First-principles data

At the r²SCAN level, La₂AsTe [R3̄m] shows an a of 4.446 angstrom, a c-axis length of 22.39 angstrom, a ρ of 6.241 g/cm^3, a nearest-neighbor distance averaged over all atoms of 3.118 angstrom, a minimum first-shell distance around As of 3.059 angstrom and a maximum first-shell bond length around arsenic of 3.059 angstrom.
According to HSE, InAl₇N₅As₂P [Pm] has a calculated energy band gap of 0.52 eV.